Calculated properties

| Formula | Case | Functional | Remark | Final-state energy with products adsorbed, relative to reactants at infinite separation [eV] |
|---|---|---|---|---|
| amorphous HfO2 with 6.7 OH per 100 Å² of surface | reaction Hf(NMe2)4 → HfC8H24N4(H)* (in which the surface's O-H bond parts, with what it took from the surface in brackets; Hf(NMe2)4 = tetrakis(dimethylamido)hafnium) at a full inhibitor layer of isopropanol (bound by iPrOH + OH* → C3H7O* + H2O; 5.0 per nm²), 1.19 nm² cell | optB88-vdW//r2SCAN+rVV10 | not checked against measurements; a product has no bond to the surface, and might desorb; one patch of a glass that a learned potential made | 0.27 |